Crystal, Space group, System, Theory, Remark, Result, experiment
Zr₂TaTe₆, #12, -, rev-vdW-DF2, -, mass per unit volume 7.27 g/cc; E_compound − E_competing phases 27 meV atom⁻¹; total DOS at the Fermi energy 0.45 per eV per atom, -
FeAl4Si, I4/mcm, "(001) surface, no spin", DFT-r2SCAN, -, γ_surf 1.58 J m-2, -
orthorhombic calcium zirconium oxide, #62, -, r2SCANh, -, theoretical E_gap 5.47 eV, -
Li₃BiS₃, #148, -, DFT-HSE06, -, theoretical E_gap 3.17 eV, -
Ca6MnO8, Fm-3m, -, DFT-r2SCAN, -, ΔEf -3.01 eV atom⁻¹, -
CaV₂O₆ (calcium metavanadate), #12, -, an optimally tuned hybrid (PBE-based), -, theoretical Eg^dir − Eg (optimally tuned hybrid) 0.02 eV; tuned short-range Fock exchange fraction α 22.3 %; second central moment of the Wannier function used in the tuning procedure 1.07 Å², -
Nd₁₁Ru₄In₉, #65, -, "Meep, on r2SCAN", -, dense-line contrast of the mask 92.6 %; mask ΔBF between two pitches 12.7 nm, -
La₂O₂Te (lanthanum oxytelluride), #164, -, r2SCAN+rVV10, -, ΔEf -3.23 eV atom⁻¹, -
Ag2CdGeSe4, I-4, -, DFT-r2SCAN, -, mean atomic volume 26.5 Å³/atom, -
Na₂PtC₂, #164, -, r2SCAN+rVV10, -, rigidity modulus 26 GPa; Young's modulus (Y) 68 GPa, -
Hf₃SnO₈, #3, carriers: holes, DFT-HSE06, -, "minimum effective mass of holes over all directions at the HSE06 level 2.20 m0; largest eigenvalue of the HSE06 hole effective mass tensor 5.69 m0; assured m*_DOS,h (HSE06) 3.55 m0; hole Fermi surface complexity factor (HSE06) 2.1; assured hole Fermi surface complexity factor (HSE06) 1.3; HSE06 minimum direct VB1–VB2 splitting near the VBM 0.02 eV", -
K₂SiAs₂, #72, temperature: 50, Boltzmann equation in r2SCAN, -, "r2SCAN BTE lattice thermal conductivity at 50 K, averaged over x, y and z 12.05 W/mK; lowest directional κL at 50 K (r2SCAN, phonon BTE) 6.99 W/mK; κL anisotropy (max/min) at 50 K from the r²SCAN phonon BTE 2.74; mean relative phonon linewidth at 50 K (BTE, r2SCAN) 0.32 %; fractional contribution of intermode tunnelling to κph at T = 50 K from the phonon Boltzmann equation in r2SCAN 0.20 %", -
Ho₂S₃ (holmium sesquisulfide), #62, -, HSE06+D3, 4f levels left out, theoretical E_gap 1.17 eV, "Ho2S3 (monoclinic, P21/m): band gap 2.58 eV"
Fe₇GaAl₄, #164, -, DFT-r2SCAN, -, mean atomic volume 12.6 Å³/atom, -
Sc₂Ti₂O₇, #12, -, an optimally tuned hybrid, -, theoretical E_gap 6.11 eV, -
CrTiTaO₆, #102, -, DFT-r2SCAN, -, ΔEf -3.00 eV atom⁻¹, -
Ba₂YAgO₄, #123, -, "HSE06, on the structure from r2SCAN", -, optical dielectric constant ε∞ calculated with HSE06 3.84, -
SrMo₅O₈, #14, -, DFT-HSE06, -, mean atomic volume 11.5 Å³/atom, -
Li₂Cu₇Ga₃, #139, -, DFT-r2SCAN, -, coherence length ξ of the defect-free superconductor calculated with the r2SCAN functional 10067 nm; clean-limit London penetration depth (r2SCAN) 29 nm; r2SCAN-calculated λ × mean-squared phonon energy 122 meV²; α²F-weighted log-average phonon energy from r2SCAN 12.2 meV, -
ZnAl2GeN4, I-42m, -, G₀W₀@r2SCAN, -, "hole Fermi-surface complexity factor from one-shot GW 6.4; minimum directional hole effective mass (G₀W₀) 0.99 m0; mh* (G0W0, heaviest direction) 1.59 m0; assured hole Fermi-surface complexity factor Nv*K* at the G₀W₀ level 4.9; assured valence-band density of states effective mass in the G0W0 approximation 3.20 m0", -
La2Si3O9, P63/m, -, r2SCAN0, -, magnetic moment per atom 0.00 Bohr magnetons per atom, -
Ba₄BiInO₈, #12, -, DFT-HSE06, -, theoretical E_gap 2.88 eV, -
SrAl₂O₄ (strontium aluminate), #14, (010) slab, DFT-r2SCAN, -, γ_surf 1.47 J m-2, -
Cu2CdSnTe3S, Cm, -, r2SCAN+rVV10, -, mean atomic volume 27.3 Å³/atom, -